Calculated properties

According to PET-OMat-S (machine-learned potential), FeAlGaF9 (space group P3m1) (remark: doubtful: the cell and its end members may not have kept one structure) has an energy of mixing from FeAl2F9 and FeGa2F9 in the P-3m1 structure of 1.674 meV/atom.